With DFT (r2SCAN), we obtain for the (110) surface of zinc-blende SiGe in F-43m (9.9 Å film, hydrogen-capped) a surface formation energy with respect to the bulk and H₂ molecules of 0.236 J m⁻².